Calculated properties

crystal, symmetry, theory, formation energy [eV per atom]
ordered Cd0.5Mg0.5S0.5Se0.5, "P3m1, no. 156", PBEsol, -0.96